Q: What does r2SCAN meta-GGA give for a neutral O monovacancy in HgTeO3 (mercury(II) tellurite) (P-1)?
A: The total magnetic moment difference (cell with one vacancy minus perfect cell) is 0.00 μB.

Q: What does r2SCAN+U give for a neutral O monovacancy in ludwigite-type Ni2GaO2(BO3)?
A: The total magnetic moment difference (cell with one vacancy minus perfect cell) is 0.00 μB.

Q: What does r2SCAN meta-GGA give for a neutral Bi monovacancy in orthorhombic bismuth tantalate?
A: The total magnetic moment difference (cell with one vacancy minus perfect cell) is 1 μB.

Task: estimate the r2SCAN+U result for a neutral vanadium monovacancy in Gd2V2O7 (P-1).
Answer: total magnetic moment difference (cell with one vacancy minus perfect cell) -5 μB

Q: What does r2SCAN meta-GGA give for a neutral N monovacancy in Sc3ZrN4 (Cmmm)?
A: The total magnetic moment difference (cell with one vacancy minus perfect cell) is 0.00 μB.

Q: What does r2SCAN+rVV10 give for a neutral Zr vacancy in ZrTeSe (P21/m)?
A: The total magnetic moment difference (cell with one vacancy minus perfect cell) is 0.00 μB.

Task: estimate the r2SCAN+rVV10 result for a neutral Te monovacancy in Cd4MnTe5 (I-4).
Answer: total magnetic moment difference (cell with one vacancy minus perfect cell) 0.00 μB

Q: What does r2SCAN+U give for a neutral Ti vacancy in ZnMnTi2O6 (R3)?
A: The total magnetic moment difference (cell with one vacancy minus perfect cell) is 2 μB.

Q: What does r2SCAN meta-GGA give for a neutral Fe monovacancy in FeCoSi (P-3m1)?
A: The total magnetic moment difference (cell with one vacancy minus perfect cell) is -1.99 μB.

Task: estimate the r2SCAN meta-GGA result for a neutral N monovacancy in ZnAl2GeN4 (I-42m).
Answer: total magnetic moment difference (cell with one vacancy minus perfect cell) 1 μB

Task: estimate the HSE06 hybrid DFT result for a neutral Se monovacancy in KAgSe (P4/nmm).
Answer: total magnetic moment difference (cell with one vacancy minus perfect cell) 0.00 μB

Q: What does HSE06 hybrid DFT give for a neutral S monovacancy in MgHgCd2S4 (I-42m)?
A: The total magnetic moment difference (cell with one vacancy minus perfect cell) is 0.00 μB.

Task: estimate the r2SCAN+rVV10 result for a neutral Se monovacancy in CsBiMgSe3 (P21/m).
Answer: total magnetic moment difference (cell with one vacancy minus perfect cell) 0.00 μB

Task: estimate the r2SCAN meta-GGA result for a neutral Fe monovacancy in Fe4Ni5 (I4/mmm).
Answer: total magnetic moment difference (cell with one vacancy minus perfect cell) -2.55 μB

Task: estimate the r2SCAN meta-GGA result for a neutral O monovacancy in Sr2NiTaO6 (I4/m).
Answer: total magnetic moment difference (cell with one vacancy minus perfect cell) 2 μB

Q: What does r2SCAN+U give for a neutral O monovacancy in ZnMnSi2O6 (C2/c)?
A: The total magnetic moment difference (cell with one vacancy minus perfect cell) is 0.00 μB.

Q: What does r2SCAN meta-GGA give for a neutral Ga monovacancy in Mg4Ag2Ga5 (P2/m)?
A: The total magnetic moment difference (cell with one vacancy minus perfect cell) is 0.00 μB.

Q: What does r2SCAN meta-GGA give for a neutral Cu monovacancy in AgCuCdSiS4 (I-4)?
A: The total magnetic moment difference (cell with one vacancy minus perfect cell) is 0.00 μB.

Q: What does r2SCAN+rVV10 give for a neutral Te monovacancy in BiSb2Te3 (P-3m1)?
A: The total magnetic moment difference (cell with one vacancy minus perfect cell) is 0.00 μB.

Task: estimate the r2SCAN meta-GGA result for a neutral Ni vacancy in MoNi3 (Pmmn).
Answer: total magnetic moment difference (cell with one vacancy minus perfect cell) 0.00 μB

Task: estimate the r2SCAN+rVV10 result for a neutral Te vacancy in TeSe (P1).
Answer: total magnetic moment difference (cell with one vacancy minus perfect cell) 0.00 μB

Task: estimate the r2SCAN meta-GGA result for a neutral O vacancy in Ca4Al2Si2O11 (C2).
Answer: total magnetic moment difference (cell with one vacancy minus perfect cell) 0.00 μB

Task: estimate the r2SCAN meta-GGA result for a neutral Si monovacancy in Ca2ZrSi4O12 (P21/m).
Answer: total magnetic moment difference (cell with one vacancy minus perfect cell) 0.00 μB

Q: What does r2SCAN meta-GGA give for a neutral Ba monovacancy in Ba2Ag3In2 (Cmcm)?
A: The total magnetic moment difference (cell with one vacancy minus perfect cell) is 0.00 μB.